Simulation summary

KCa2BiO5 (Immm); GGA-PBEsol; me* 0.58 mₑ
NaC9H7O7 (P-1), uniaxial [001] strain of -1.5%; DFT-LDA (remark: doubtful); me* 9.05 mₑ
COSe (R3m); TASK (remark: doubtful); me* 2.69 mₑ
GdOH (R-3m), ε_biax = +3% in the (0001) plane; HSE; me* 0.70 mₑ